Calculated properties

| Crystal | Space group | System | Functional | Remark | Formation energy E_f [eV] |
|---|---|---|---|---|---|
| tetragonal Cu2RuTi3 | P4/mmm | neutral Ru-site vacancy (VRu), 24 atoms per supercell, pure elements as reference | DFT-HSE06 | doubtful: it includes the strain energy of another functional's geometry | 3.37 |
| tetragonal B2Co9Si4 | I-42m | neutral Co-site vacancy (VCo) (4-fold site), 30 atoms per supercell, pure elements as reference | DFT-HSE06 | doubtful: it includes the strain energy of another functional's geometry | 1.67 |
| monoclinic As4Ga8PSb3 | Cm | neutral Ga-site vacancy (VGa) (site 5 of 8), 32 atoms per supercell, pure elements as reference | MACE-MPA-0 (machine-learned potential) | - | 1.58 |
| trigonal Mo2N6TaW3 | P3m1 | neutral N-site vacancy (VN) (site 3 of 6), 48 atoms per supercell, pure elements as reference | DFT-HSE06 | doubtful: it includes the strain energy of another functional's geometry | 0.87 |
| orthorhombic C3Si2Zr | Pmm2 | neutral interstitial Zr (Zr_{i}), 24 atoms per supercell, pure elements as reference | OFR2 | doubtful: it includes the strain energy of another functional's geometry | 1.93 |
| Pt5Zn3 | Cmmm | neutral Zn-on-Pt antisite (site 1 of 3), 32-atom cell, Pt-rich | DFT-r2SCAN | - | 0.38 |
| CaBiO3 | C2/c | neutral O vacancy (site 2 of 3), 40-atom cell, from the pure elements | DFT-r2SCAN | - | 1.80 |
| monoclinic CdPb4Se2Te3 | Cm | neutral Te antisite on the Pb site (TePb) (site 1 of 4), 30 atoms per supercell, pure elements as reference | DFT-HSE06 | - | 1.89 |
| tetragonal InNb2Rh2Sb | I-42d | neutral Nb-site vacancy (VNb), 24 atoms per supercell, pure elements as reference | DFT-PBEsol | - | 3.35 |
| tetragonal Mo2RhV3 | P4/mmm | neutral vanadium-site vacancy (v_{V}) (next to 4 Mo, 4 Rh and 6 V), 24 atoms per supercell, pure elements as reference | DFT-HSE06 | doubtful: it includes the strain energy of another functional's geometry | 2.75 |
| hexagonal Al2GaP3 | P6_3mc | neutral Ga-site vacancy (VGa), 36 atoms per supercell, pure elements as reference | r²SCAN+D3(BJ) | doubtful: it includes the strain energy of another functional's geometry | 5.06 |
| cubic AlCu7 | Fm-3m | neutral Cu-site vacancy (VCu) (next to 12 Cu), 32-atom supercell, Al-rich conditions | DFT-PBEsol | - | 1.04 |
| GaAl4BP6 | P1 | neutral Al-on-P antisite (site 4 of 6), 24-atom cell, from the pure elements | DFT-PBEsol | - | 4.02 |
| tetragonal GaRh5S8 | I-4m2 | neutral Rh-site vacancy (VRh) (6-fold site), 28 atoms per supercell, pure elements as reference | DFT-PBEsol | - | 1.43 |
| trigonal ordered Ta0.5Nb0.5C | P31m | neutral interstitial Nb (Nb_{i}), 36 atoms per supercell, pure elements as reference | rMS-RPBEl | doubtful: it includes the strain energy of another functional's geometry | 0.29 |
| rhombohedral Nb7Rh | R-3m | neutral Nb-site vacancy (VNb) (site 3 of 3), 32-atom supercell, Rh-rich conditions | DFT-HSE06 | doubtful: it includes the strain energy of another functional's geometry | 3.53 |